DFT results

Calculations on CdGa10O16 (R3m) with r2SCAN meta-GGA yield a density of 6.14 g/cm³, an energy above competing phases of 27 meV/atom and a cohesive energy of 4.78 eV/atom.

With r2SCAN meta-GGA, we obtain for the (110) surface of ZrTiN2 (P4/mmm) a work function of 2.2 eV.

Calculations on CuAu-ordered GaAlAs2 (P-4m2) (temperature: 300) with r2SCAN meta-GGA yield a lattice thermal conductivity along c at 300 K by the Boltzmann equation in r2SCAN of 38.75 W/(m K). Experimentally, Al0.5Ga0.5As (alloy, F-43m) has a thermal conductivity of 11 W/(m K) (alloy).

Calculations on CaLaMgTaO6 (Pc) with r2SCANh yield a computed band gap of 5.7 eV.